cadmium hafnium molybdenum oxide (CdHfMoO6) in P312 / vdW-DF-C09 / C13: 82.93 GPa / C33: 133.2 GPa / C44: 44.47 GPa / Hill-averaged Poisson ratio: 0.326 / longitudinal acoustic velocity (polycrystalline average): 5.383 km/s / vt (polycrystal): 2.736 km/s
TaMoC2 in P4/mmm / AM05 / C13: 144.8 GPa / C33: 743.1 GPa / C44: 161.4 GPa / Hill-averaged Poisson ratio: 0.253 / longitudinal acoustic velocity (polycrystalline average): 7.312 km/s / vt (polycrystal): 4.203 km/s
scandium indium nitride (ScInN2) in R-3m / PBE / C13: 88.81 GPa / C33: 339.5 GPa / C44: 76.82 GPa
SbPbBiO6 in P312 / PBE / C13: 45.13 GPa / C33: 79.09 GPa / C44: 32.28 GPa / Hill-averaged Poisson ratio: 0.301 / longitudinal acoustic velocity (polycrystalline average): 4.179 km/s / vt (polycrystal): 2.231 km/s